Calculations on Sr2AlInSn3 intermetallic (#12) (2 + 2 superlattice) with DFT-r2SCAN yield a mean In–neighbor distance (9 nearest neighbors) of 3.269 Å and a mean Al–neighbor distance (9 nearest neighbors) of 3.227 Å. With DFT-r2SCAN, we obtain for Sr2In2Sn3 intermetallic (#12) a mean In–neighbor distance (9 nearest neighbors) of 3.312 Å.